DFT results

At the r2SCAN on HSE06 geometries level, Y on Hf's site next to a vacancy of O in HfO2 (Pca21) (charge 0, spin 1/2, on the O site with 3 Hf at a mean 2.10 Å, about C1 symmetry, nucleus: Hf with 6 O at 2.02 to 2.22 Å, 3.57 Å from the atom with the most spin) (remark: hardly checked against measurements for such a metal; the electron may be partly the host's own; the orbital term is left out, and may be large; the isotropic part lacks core polarization) shows an isotropic ¹⁷⁷Hf hyperfine coupling a of 68.5 MHz and an axial ¹⁷⁷Hf hyperfine coupling b (A∥ = a + 2b) of 8.85 MHz. At the r2SCAN ΔSCF on r2SCAN+rVV10 geometries level, a C atom (in a molecule with no bond to the surface; bonded to 3 H and C; one of 2 alike) of intact adsorbed SiH3(NEt2) on low-cristobalite SiO2 (101) facet terminated by single silanols at 4.9/nm² (adsorption density 0.61 nm⁻²) (remark: its lab check passed, but had no case like this) shows a core-level C 1s binding energy (from the vacuum level of the adsorbate-free surface, calibrated to one measured line) of 290.38 eV.